crystal; case; theory; result
exit-channel complex of the gas-phase TiF4 + SiH(CH3)3 → TiHF3 + SiF(CH3)3 ligand exchange; total electron spin 0; ωB97X-D3(BJ); "Ti–F distance (bond broken in the reaction) 2.24 Å; Mayer bond order of the reaction's scissile Ti–F bond 0.21; Si–H distance (bond broken in the reaction) 4.09 Å; Mayer bond order of the reaction's scissile Si–H bond 0.00; separation of the titanium and hydrogen atoms between which the reaction forms a bond 1.67 Å; Mayer bond order for the titanium–hydrogen bond established in the course of the reaction 0.97"
exchange reaction TiF4(g) + BH3(g) → TiHF3(g) + BH2F(g); -; ωB97X-D3(BJ); "distance between the Ti and F atoms of the reacting bond in the first reactant 1.74 Å; Ti-F Mayer BO (reacting bond, reactant 1) 0.98; Hirshfeld stockholder charge of the first reactant's titanium atom 0.84 e; R_B–H (reacting bond in reactant 2) 1.20 Å; B-H Mayer BO (reacting bond, reactant 2) 0.98; q(B) (Hirshfeld, second reactant) 0.18 e"
an intermediate of the gas-phase ligand exchange AlF3 + TiCl4 → AlClF2 + TiCl3F; singlet, with both the old and the new bonds; ωB97X-D3(BJ); "separation of the titanium and fluorine atoms between which the reaction forms a bond 2.06 Å; Mayer bond order for the titanium–fluorine bond established in the course of the reaction 0.35"
intermediate in the gas-phase ligand metathesis TiF4 + AlI3 → TiF3I + AlFI2; in the singlet state, with the new bonds and those yet to be cleaved; ωB97X-D3(BJ); "Ti–F distance (bond broken in the reaction) 2.10 Å; Mayer bond order of the reaction's scissile Ti–F bond 0.33; Al–I distance (bond broken in the reaction) 2.52 Å; Mayer bond order of the reaction's scissile Al–I bond 0.88; separation of the titanium and iodine atoms between which the reaction forms a bond 2.96 Å; Mayer bond order for the titanium–iodine bond established in the course of the reaction 0.51"
the reactant complex of the gas-phase protolysis TiF4 + CH3OH → Ti(CH3O)F3 + HF; singlet; ωB97X-D3(BJ); "Ti–F distance (bond broken in the reaction) 1.77 Å; Mayer bond order of the reaction's scissile Ti–F bond 0.91; H–O distance (bond broken in the reaction) 0.97 Å; Mayer bond order of the reaction's scissile H–O bond 0.95; separation of the titanium and oxygen atoms between which the reaction forms a bond 2.25 Å; Mayer bond order for the titanium–oxygen bond established in the course of the reaction 0.29"
abstraction TS for TiF4(g) + SiCl3(g) → TiF3(g) + SiCl3F(g); on the doublet potential energy surface; ωB97X-D3(BJ); "distance between the Ti and F atoms of the bond being broken 1.88 Å; Mayer bond order of the breaking Ti–F bond 0.60; d(Si–F) of the forming bond 2.14 Å; Mayer bond order of the incipient Si···F bond 0.34"
gaseous TiF(OH)3; -; PBE0-D3(BJ); "Ti-F internuclear separation (center-ligand) 1.770 Å; Ti-O internuclear separation (center-ligand) 1.790 Å; intrinsic atomic orbital charge on the central Ti 1.63 e; net Bader charge on the Ti center 2.39 e"
gaseous TiF2(NH3)⁻; doublet, anion of: amminedifluorotitanium; ωB97X-D3(BJ); "distance between the central Ti atom and a coordinating F atom 1.852 Å; Ti–N separation 2.222 Å; ∠F–Ti–F 136 °; smallest F–Ti–N bond angle 111 °; largest fluorine–titanium–nitrogen bond angle 113 °"
gaseous TiF3(OH)⁺; doublet, cation of: trifluoro(hydroxo)titanium; ωB97X-D3(BJ); "distance between the central Ti atom and a coordinating F atom 1.704 Å; Ti–O separation 2.107 Å; ∠F–Ti–F 114 °; smallest F–Ti–O bond angle 102 °; largest fluorine–titanium–oxygen bond angle 108 °"
gaseous TiF4(NHMe2); name: (dimethylamine)tetrafluorotitanium; ωB97X-D3(BJ); "distance between the central Ti atom and a coordinating F atom 1.773 Å; Ti–N separation 2.285 Å; F-Ti-F bond angle (min.) 98 °; maximum F–Ti–F valence angle 119 °; smallest F–Ti–N bond angle 82 °; largest fluorine–titanium–nitrogen bond angle 179 °"
intermediate in the gas-phase ligand metathesis HfF4 + TiCl4 → HfClF3 + TiCl3F; in the singlet state, with the new bonds and those yet to be cleaved; ωB97X-D3(BJ); "separation of the titanium and fluorine atoms between which the reaction forms a bond 1.89 Å; Mayer bond order for the titanium–fluorine bond established in the course of the reaction 0.54"